Computed values

a study of an altermagnet's splitting in HSE06 (with r2SCAN+U's k-mesh correction) run on Al₂Mg₃Ni₂O₈ (C2/m) (remark: from a coarse k-mesh) finished: average altermagnetic spin splitting (HSE06) = 0.090 eV
a test of r2SCAN's magnetic order (no splitting calculated) run on O₅OsSiSr (C2/c) finished: average altermagnetic spin splitting (HSE06) = 0.000 eV
a study of an altermagnet's splitting in HSE06 (with r2SCAN+U+rVV10's k-mesh correction) run on perovskite sodium trifluoromanganate finished: average altermagnetic spin splitting (HSE06) = 0.002 eV
a test of r2SCAN+U's magnetic order (no splitting calculated) run on CoMnO₆Te (P4̄2₁m) finished: average altermagnetic spin splitting (HSE06) = 0.000 eV